[HISS] N on O's site in amorphous Ga-Zn oxide (Ga:Zn = 1:5), at an O site originally bonded to Ga at 1.87 Å, Zn at 2.02 Å, Zn at 2.03 Å, Zn at 2.12 Å (remark: a learned potential made the glass; not checked against measurements, and a related check on crystals missed; one site in one model): (+1/-1) defect level below the bottom of the conduction band = 1.57 eV, (+1/-1) defect level above the top of the valence band = 1.83 eV
[BEEF-vdW on rev-vdW-DF2 geometries] pristine α-Al2O3(0001), ordered monolayer of the carboxylic acid C12H22O2 (R-COOH → RCOO* + H*, R = undec-10-enyl, H* on a surface anion), 2-molecule cell, 3.41 molecules/nm² (remark: this kind of calculation missed its lab check; such changes were mostly too negative): work function change upon coating (vacuum level shift, no band bending) = -0.50 eV
[rev-vdW-DF2] surface-bound AlBr2Cl on aluminum-terminated Al3Ti(110) (remark: this method missed its lab check): Ead (negative = bound) = -2.16 eV, reaction energy to form it from solid aluminum and gaseous HBr, HCl and H2 = -5.15 eV
[r2SCAN+rVV10] amorphous-phase HfO2, θ(F) = 6.7 nm⁻², reaction Hf(C2H5)2* + 2 F* → Hf vacancy + HfF2(C2H5)2(g) at a top Hf atom (originally bonded to 5 F and 1 O), simulation cell with a 1.19 nm² cross-section parallel to the surface (remark: not checked against measurements; a state may be metastable; one patch of a glass that a learned potential made; the surface is metastable, as it has a lower form): ΔE_des of the etch product = 4.10 eV
[ωB97M-V/SMD//B3LYP-D4] first transition structure for hydrolytic Si–O bond scission aided by H2SO4 in Si(OSiH3)F2-OSiH3 (a molecular model of SiO2) in aqueous medium, 3 further explicit waters, etchant at 1 mol/L, its parts already together, associative path; at this point: Si-O forms: Wiberg bond index of the Si–O bond to the leaving group = 0.75, IAO-derived charge of the silicon center = 2.01 e, net atomic charge of the leaving O from IAO population analysis = -1.01 e, Wiberg index of the developing Si···O bond = 0.21
[optB88-vdW//r2SCAN+rVV10] 2×1-reconstructed Si(100) with both atoms of each dimer terminated by one H apiece, tetrakis(ethylmethylamido)hafnium adsorbed, cell footprint 1.18 nm² (remark: not checked against measurements): adsorption energy of the intact molecule, negative when bound = -1.07 eV
[ωB97M-V//ωB97X-D3(BJ)] gas-phase dissociative electron attachment e⁻ + SeH(OEt) → SeH + OEt⁻ (remark: not checked against measurements): thermochemical threshold Eth(0 K) = 0.52 eV
[r2SCAN+rVV10] single Mo adatom on Pt(1 ML, pseudomorphic)/Ru(0001) (remark: the added element's arrangement is assumed): shortest distance to an Pt atom at the most stable adsorption site = 2.60 angstrom, vertical distance above the outermost atom of the clean surface, at the minimum-energy site = 2.07 angstrom, Bader partial charge at the energetically preferred site = 0.83 e, adatom local spin magnetic moment, magnitude, by Hirshfeld analysis at the energetically most favorable site = 3.40 μB, energy in the hcp hollow less that in the fcc hollow = -0.025 eV
[ωB97M-V/C-PCM//B3LYP-D4] aqueous cleavage of the Si-Si bond of Si(AsH2)(SiH3)(OH)-SiH3 (a cluster model of silicon with arsenic) by HF, 3 added explicit waters, c(etchant) = 1 mol/L, along the associative path (remark: this method missed its lab check): G(reactant complex) − G(separated reactants) at 25 °C = 21.7 kJ/mol, first transition-state Gibbs energy referenced to infinitely separated reactants (silicon–fluorine bond formation and 2 hydrogen transfers, 25 °C) = 63.7 kJ/mol, G_rel of the intermediate (adduct, 25 °C, separated reactants as reference) = 52.5 kJ/mol, free energy of the second transition state (Si–Si bond breaking, 2 hydrogen transfers) with respect to the isolated reactants at 25 °C = 107.6 kJ/mol, Gibbs free energy of the product complex relative to the separated reactants at 25 °C = -89.0 kJ/mol
[LAK on r2SCAN geometries] low-density a-InGaZnO4 (ρ = 5.24 g/cm³), In atom (bonded to 4 O; 3.94 Å from the defect) at an O vacancy (charge 0; the missing O was bonded to 1 In, 1 Ga and 1 Zn; nearest metals Zn at 1.7 Å, In at 1.7 Å, Ga at 2.8 Å, In at 3.1 Å and Ga at 3.3 Å) (remark: such values missed their lab check, which had only other elements; a learned potential made the glass; the sign means little, as η is near 1): QCC C_Q for In-115 = 278 MHz
[CCSD(T)//ωB97X-D3(BJ)] the gas-phase dissociative electron attachment e⁻ + nBuOH → nBu + OH⁻, parent molecule: 1-butanol (remark: not checked against measurements): thermochemical threshold Eth(0 K) = 2.19 eV
[RPA@PBEsol//r2SCAN+rVV10] HCl on hydroxylated h-La2O3(0001) (10.0 OH/nm²), undissociated, 0.83 molecules/nm² (remark: not checked against measurements; one of several forms of this termination; the surface is metastable, as it has a lower form; at best metastable, as a reacted form is lower in r2SCAN+rVV10): energy of adsorption, negative when adsorption is favorable = -0.10 eV
[RPBE//rev-vdW-DF2] CH3C(O)O on the (111) surface of iridium precovered with 9.7 oxygen atoms per nm², 1.03 nm² of surface per periodic cell (remark: the same calculation in rev-vdW-DF2 missed its lab check on clean surfaces; the layer rearranges into a higher form than its reference, and a lower one may exist; the search may have missed a lower arrangement of the layer): reaction energy to form it from the gases CH4, H2O and H2 = 3.40 eV, coverage-induced change in adsorption energy from the clean surface (positive if weaker) = 0.90 eV
[ωB97M-V/C-PCM//B3LYP-D4] the aqueous oxidation of the Si-H bond of Si(OSiH3)3-H (a cluster model of silicon's native oxide) by H2O2 with HCl, 3 further explicit waters, etchant at 1 mol/L, its parts already together, multistep oxidation (remark: this method missed its lab check; the change with temperature is unreliable): decadic logarithm of the Eyring–Polanyi rate per bond in s⁻¹ at 80 °C with the pre-formed etchant complex at 1 mol dm⁻³ = -7.9
[ωB97X-D3(BJ)] gaseous FeO(OH), name: hydroxooxoiron (remark: a ground state's spin is unsure): vibrational wavenumber in the harmonic approximation (mode 1 out of 6, lowest first) = 35 cm^-1, vibrational wavenumber in the harmonic approximation (mode 2 out of 6, lowest first) = 48 cm^-1, vibrational wavenumber in the harmonic approximation (mode 3 out of 6, lowest first) = 429 cm^-1, vibrational wavenumber in the harmonic approximation (mode 4 out of 6, lowest first) = 686 cm^-1, vibrational wavenumber in the harmonic approximation (mode 5 out of 6, lowest first) = 934 cm^-1, vibrational wavenumber in the harmonic approximation (mode 6 out of 6, lowest first) = 3979 cm^-1
[r2SCAN] amorphous In-Ga-Zn oxide (In:Ga:Zn = 2:1:3), In atom (with a share of the trapped electrons; neighbours O at 2.17, 2.20, 2.38 and 2.52 Å; nearest metal Zn at 2.80 Å; 1.74 Å from the defect) at an O vacancy (charge 0; the missing O was bonded to 1 In, 1 Ga and 2 Zn; nearest metals Zn at 1.7 Å, In at 1.7 Å, Ga at 2.0 Å, Zn at 2.4 Å and Zn at 3.5 Å) (remark: a learned potential made the glass; it may ionize in a larger cell; includes a lasting rearrangement of the glass): additional s electron count in the atom's sphere compared with its defect-free value = 0.23